Calculated properties

lone Fe atom on a substrate-free h-BN monolayer with a four-atom hole left by taking out one N and its three nearest neighbours by HSE06+rVV10 on r2SCAN+rVV10 geometries (remark: not checked against measurements; leaving the opening costs more) → barrier to pass through the sheet from where it lands 0.07 eV
amorphous Ga-Zn oxide (Ga:Zn = 5:1), O atom (bonded to 3 Ga; 2.56 Å from the defect) at interstitial H (charge -1; as H on metal; nearest metals Ga at 1.7 Å, Ga at 2.0 Å, Ga at 2.2 Å, Ga at 2.7 Å and Ga at 2.9 Å) by DFT-r2SCAN (remark: not checked against measurements; a learned potential made the glass; usually not the lowest form at this charge; without the cell's charged background, about 0.2 eV higher per unit of positive charge; with the core hole its sign may differ) → initial-state O 1s binding-energy shift (relative to its element's mean in the defect-free film) -0.40 eV, initial-state O 1s binding-energy shift (relative to the same atom without the defect) -0.44 eV
rs-GaN with 50 cation% Sc, unstressed, disorder represented by a single Ga24Sc24N48 quasirandom cell by r2SCAN+rVV10 → volume per cation site 20.76 Å³
a-In–Ga–Zn–O with cation ratio In:Ga:Zn = 1:2:1, O atom (bonded to 2 Ga and 2 Zn; to 2 Ga and 1 Zn without the defect; 2.35 Å from the defect) at an O vacancy holding one H (charge -1; as H on metal; the missing O was bonded to 3 Ga; nearest metals Ga at 1.4 Å, Zn at 2.0 Å, Ga at 2.3 Å, Zn at 3.0 Å and Ga at 3.2 Å) by HSE06 on r2SCAN geometries (remark: such values missed their lab check; a learned potential made the glass; metals trap two of the electrons, and in HSE06 such forms are almost never as stable as charge +1) → quadrupole coupling C_Q of ¹⁷O -3.97 MHz
perovskite cell of 8 SrTiO3 units with 1 of its strontium atoms replaced by calcium, P-4m2, fully optimized at zero pressure, pseudocubic axes ordered a ≤ b ≤ c, single-domain fixed-cell response at 0 K by DFT (LDA) (remark: the same calculation in r2SCAN+rVV10 missed its lab check; functionals disagree on whether it's polar; omits the quantum motion that keeps real SrTiO3 non-polar) → permittivity between fields of ±1 MV/cm (along c) 184, polarization induced by 1 MV/cm (along c) 16.21 μC/cm², energy density stored at 1 MV/cm (along c) 6.10 J/cm³
an isolated pair of neutral Cd and I atoms, lowest electronic state found, relative to the separate atoms by scalar-relativistic LDA (remark: not checked against measurements) → interaction energy (1.4 Å apart) 49.56 eV, interaction energy (1.5 Å apart) 32.41 eV, interaction energy (1.6 Å apart) 21.04 eV, interaction energy (1.8 Å apart) 8.195 eV, interaction energy (2 Å apart) 2.291 eV, interaction energy (2.2 Å apart) -0.336 eV
initially bare amorphous Al2O3, after replacing 9.9 O per nm² by 2 F each, reaction O(surface) + F2(g) → 2 F(surface) + 1/2 O2(g), 1.11 nm² cell by HSE06//r2SCAN+rVV10 (remark: not checked against measurements; a rebuilt layer, which a real surface needn't reach; one patch of a glass that a learned potential made; the slab may be too thin) → mean reaction energy (from zero up to this coverage) -4.82 eV
amorphous TiO2 with 4.1 OH per nm², HfCl4 adsorbed on a full inhibitor layer of butylphosphonic acid (bound by BuPO3H2 + OH* → PC4H10O3* + H2O; 3.4 per nm²), less one molecule per cell,, 1.46 nm² cell by HSE06-D3(BJ)//r2SCAN+rVV10 (remark: not checked against measurements; a better pose may have been missed; one patch of a glass that a learned potential made; the reference layer relaxed to a lower form) → molecular adsorption energy (negative if bound) -1.44 eV
indium gallium zinc oxide (R3m, no. 160), antimony replacing indium, ordered structure, +2 charge state by DFT-HSE06 → distance from Sb to O (the 5 nearest O) 2.01 Å, stretching force constant between Sb and O (the 5 nearest O) 9.2 eV/Å², distance from Sb to O (the 6th nearest O) 2.01 Å, stretching force constant between Sb and O (the 6th nearest O) 8.6 eV/Å²
MeSH adsorbed on amorphous SiO2 with 2.1 OSiMe3 and 2.1 OH per nm², molecularly adsorbed at 0.69 per nm² by HSE06-D3//r2SCAN+rVV10 (remark: not checked against measurements; distant slab atoms move, so it may depend on the cell's size; one small patch, and a learned potential made the glass; the surface is metastable, as it has a lower form) → adsorption energy (negative if bound) -0.54 eV
C on B's site beside C on N's site in free-standing monolayer h-BN by r2SCAN+rVV10 + SOC (remark: such values missed their lab check) → transition level above valence band (+1/0) -0.35 eV, transition level relative to the vacuum level (+1/0) -6.39 eV
Ti(N(CH3)2)CpN adsorbed on N/Ti-terminated TiN(100) by rev-vdW-DF2 → net Bader charge on the adsorbate -0.60 e, work function change on adsorption (one adsorbate per 1.34 nm²) 0.16 eV, highest harmonic wavenumber of the adsorbate 3158 cm-1
defect complex of Sn_Ga and F near the interface of amorphous Al2O3 on amorphous InGaZnO4, 0.6 Å into the a-InGaZnO4 from interface 1 by DFT-HSE06 (remark: one site in one model; shallow levels aren't counted; includes a wider rearrangement of the stack) → stable charge with the Fermi level at the VBM of amorphous InGaZnO4 2 e, stable charge with the Fermi level at the CBM of amorphous InGaZnO4 0.00 e
Cu2O(100) slab with 5.6 bridge-bonded OH per nm² (native Cu oxide model), reaction O-H* + Si(nPr)(OMe)3 → O-Si(nPr)(OMe)2* + MeOH (Si(nPr)(OMe)3 = trimethoxy(propyl)silane), lateral cell area 1.43 nm², under 10 Pa of gas by transition-state theory on r2SCAN+rVV10 (remark: not checked against measurements) → Arrhenius activation energy of desorption of the gaseous product (250 °C) 0.53 eV, log10 of the prefactor of desorption of the gaseous product in s⁻¹ (250 °C) 16.4, log10 of the rate constant of desorption of the gaseous product in s⁻¹ (250 °C) 11.3
bare W(110), reaction NMe3 → C3H8N* + H* (by C-H scission; NMe3 = trimethylamine), 1.13 nm² cell by r2SCAN+rVV10 → C-H distance at the transition state (a bond that the reaction breaks) 1.46 Å, lower bound on the transition state's imaginary frequency 1076 cm-1, zero-point correction to the transition-state energy (relative to the separated reactants) -0.12 eV
hydroxylated bixbyite In2O3(111), with 3.4 bridging OH per nm², surface In atom (bonded to 5 O; 1.5 Å below the adsorbate-free surface's top heavy atom) beside the adsorbed product of the step O-H* + Hf(NMe2)4 → O-Hf(NMe2)3* + HNMe2, coverage 0.56 per nm² by HSE06 ΔSCF on r2SCAN+rVV10 geometries (remark: its lab check passed, but had no case like this; the product may have lower forms; less sure, as electrons probably drifted into a level that the hole pulls down) → core-level In 3d5/2 binding-energy shift (relative to the substrate's own line) 0.55 eV
one Cr atom on free-standing monolayer h-BN with a 21.8° tilt boundary of pentagons and heptagons, with B-B bonds by HSE06+rVV10 on r2SCAN+rVV10 geometries (remark: not checked against measurements; assumes that the spin changes freely) → barrier to pass through the sheet from where it lands (from above) 3.46 eV, barrier to pass through the sheet from where it lands (from below) 3.30 eV
monoclinic (P21/c) HfO2 with Y on 18.8% of the cation sites and compensating vacancies on 4.69% of the O sites, stress-free, one quasi-random Hf26Y6O61 cell by DFT-r2SCAN → shortest edge of the pseudocubic cell 5.189 Å, middle edge of the pseudocubic cell 5.208 Å, longest edge of the pseudocubic cell 5.334 Å
Mg/Ti co-substituted wurtzite AlN with cation-site fractions of 8.33% Mg and 8.33% Ti, (0001) layer biaxially strained by +2%, one Al40Mg4Ti4N48 quasirandom cell, no configurational averaging by DFT-PBEsol (remark: not checked against measurements) → longitudinal sound speed along c at open circuit 9.35 km/s
gas-phase reaction SiMe3Cl + H2O → SiMe2Cl(OH) + CH4 by transition-state theory on r2SCAN-D4//PBE0-D3(BJ) (remark: not checked against measurements; the barrier from the reactants' complex may be much higher) → log10 of the rate per molecule in s⁻¹ under 100 Pa of the co-reactant (200 °C) -16.1, log10 of the rate per molecule in s⁻¹ under 100 Pa of the co-reactant (300 °C) -12.9, log10 of the rate per molecule in s⁻¹ under 100 Pa of the co-reactant (400 °C) -10.6
the gas-phase dissociation Nb(NtBu)(NEt2) → Nb(NEt2) + NtBu by ωB97M-V//ωB97X-D3(BJ) (remark: not checked against measurements; a ground state's spin is unsure) → bond dissociation energy at 0 K 5.06 eV
non-crystalline HfO2 layer over a non-crystalline Al2O3 underlayer, O atom (bonded to 1 Al at 1.84 Å and 2 Hf at 2.08 to 2.12 Å; 2.8 Å from the defect's centre; 1.7 Å into the amorphous HfO2 from the interface) at an O vacancy (charge +1; spin moment 1 μB; 3.1 Å into the amorphous HfO2 from the interface) in a stack by HSE06 ΔSCF (remark: atoms' shifts narrowly missed their lab check; one small model of the interface; the mean of any spin-split line) → core-level O 1s binding-energy shift (relative to the mean line inside the amorphous HfO2 without the defect) 0.75 eV
zincblende GeSi (F-43m, no. 216), lithium replacing silicon by DD-RSH-CAM → zero phonon line (electron capture at charge 0) 0.63 eV, relaxation energy (electron capture at charge 0) 0.11 eV, mean phonon energy (electron capture at charge 0) 35 meV, lower bound on the Huang Rhys factor (electron capture at charge 0) 3.1, classical barrier to nonradiative capture (electron capture at charge 0) 0.61 eV, emission peak if radiative (electron capture at charge 0) 0.52 eV
N-for-O substitution in amorphous In-Zn oxide with 1 In to every 3 Zn, site: O, original coordination: 2 Zn (1.92, 2.15 Å) + 2 In (2.17, 2.43 Å), Fermi level: CBM, reference states: ½N2 and ½O2 by HISS (remark: a learned potential made the glass; not checked against measurements, and a related check on crystals missed; a single hole may be bound too weakly; one site in one model; includes a lasting rearrangement of the glass) → formation energy (charge 0) 5.21 eV
V_O–H complex near the a-SiO2/a-InGaZnO4 interface, model 2, 0.4 Å into the a-SiO2 from interface 1 by DFT-HSE06 (remark: one site in one model; the passivant doesn't stay bonded at the defect; its depth differs with its charge) → net spin moment (charge state +3) 0.00 μB, length of the H atom's shortest bond, to O (charge state +3) 0.978 Å, intrinsic atomic orbital (IAO) charge of the H atom (charge state +3) 0.37 e
diamond cubic Si (Fd-3m), Co on Si's site, net spin 2 μB at charge -1 and 3 μB at charge -2 by DD-r2SCAN (remark: such values missed their lab check) → relaxation energy (charge -1, from the geometry of charge -2) 0.12 eV, Huang Rhys factor (charge -1, from the geometry of charge -2) 5.9, effective phonon energy (charge -1, along the -1/-2 configuration coordinate) 20 meV, relaxation energy (charge -2, from the geometry of charge -1) 0.12 eV, Huang Rhys factor (charge -2, from the geometry of charge -1) 6.1, effective phonon energy (charge -2, along the -1/-2 configuration coordinate) 20 meV
electron-impact fragmentation of SiOFBr gas into the cation SiOF⁺ and the atomic anion Br⁻ by ωB97M-V//ωB97X-D3(BJ) (remark: not checked against measurements) → thermochemical threshold energy at 0 K 10.45 eV
surface-bound SiCl2I2 on silicon-terminated C54-TiSi2(111) by rev-vdW-DF2 → shortest bond from adsorbate I to surface Ti 3.12 Å, Cl-Si bond length within the adsorbate 2.05 Å, longest Si-I bond length within the adsorbate 2.52 Å
gaseous HfMe3⁻, singlet, anion of: trimethylhafnium by ωB97X-D3(BJ) → Hf-C distance (center to ligand) 2.244 Å, smallest C-Hf-C angle 118 degrees, largest C-Hf-C angle 119 degrees
dimerized Ge(100) slab (2×1 reconstruction, one terminal H per dimer atom), band of the rock of CH3 bonded to N (the 2nd highest in wavenumber of 3 such; 3 modes per cell) at the reacting site after the step Ge-H* + Hf(NMe2)4 → Ge-Hf(NMe2)3* + HNMe2, supercell cross-section 1.3 nm² by r2SCAN+rVV10 (remark: the product may have lower forms) → harmonic wavenumber (intensity-weighted mean) 1148 cm-1, harmonic wavenumber with D in place of H 923 cm-1
initially bare Ru(10-10), after adsorbing 17.4 O per nm², removal of one surface atom as RuO3(g), 0.92 nm² cell by RPBE//r2SCAN+rVV10 (remark: not checked against measurements; a rebuilt layer, which a real surface needn't reach; an upper bound; r2SCAN+rVV10's magnetism here may be an artefact) → removal energy (at the easiest site found, with any ligands taken from the surface) 3.14 eV
gaseous Hf(OtBu)4⁺, doublet, cation of: tetrakis(tert-butoxo)hafnium by ωB97X-D3(BJ) → shortest Hf-O distance (center to ligand) 1.889 Å, longest Hf-O distance (center to ligand) 2.183 Å, smallest O-Hf-O angle 104 degrees, largest O-Hf-O angle 113 degrees